W substituting for Mo at the coincidence interface of tetragonal MoSi2(110) with Ti-terminated TiN(111) (one solute atom per 0.71 nm², matched at 4:9 surface cells, rotated by 0.1°, TiN strained by 0.9% and 0.6%) was studied in r²SCAN (remark: not checked against measurements; an idealized interface, with no sites tried inside the TiN; the conductor would break within itself first), where its free-surface segregation energy from a substitutional site in bulk MoSi2 (negative if bound) (solute on the TiN fracture surface) equals 4.10 eV.

Within r²SCAN, Ru substituting for Si at the coincidence interface of tetragonal MoSi2(110) with Si-terminated 3C-SiC(111) (one solute atom per 0.71 nm², matched at 4:9 surface cells, rotated by 0.1°, SiC strained by -2% and -2.3%) (remark: not checked against measurements; an idealized interface, with no sites tried inside the SiC; may not be fully relaxed) is found to have a free-surface segregation energy from a substitutional site in bulk MoSi2 (negative if bound) (solute on the MoSi2 fracture surface) of -3.29 eV.